Simulation summary

SevenNet-0 (machine-learned potential) predicts that Cs2LiCrBr6 [P-3m1] has a G$_{VRH}$ of 4.00 GPa, a polycrystalline Young's modulus (Hill) of 10.72 GPa, a second-order elastic constant C$_{11}$ of 18.76 GPa, a second-order elastic constant C$_{12}$ of 9.28 GPa, a second-order elastic constant C$_{13}$ of 4.06 GPa and a second-order elastic constant C$_{33}$ of 27.98 GPa.
PET-OMat-S (machine-learned potential) gives tetragonal Ru$_{3}$WSi$_{2}$ [P4/mmm] an atomic volume of 13.4 Å3/atom.
mTASK predicts that a Ga dopant on a Zn site (next to 3 S and 1 Se) in hexagonal Zn$_{3}$S$_{2}$Se [P6$_{3}$mc] (1 out of 24) has a theoretical largest energy gap near the Fermi level of 2.326 eV and a theoretical highest occupied to lowest unoccupied eigenvalue gap of 0.000 eV.
r2SCAN+D3(BJ) predicts that tetragonal AlIn$_{3}$Y$_{12}$ [P4/mmm] has a D(E) averaged from about 0.4 eV below to about 0.4 eV above E$_{F}$ of 1.151 states/eV per atom.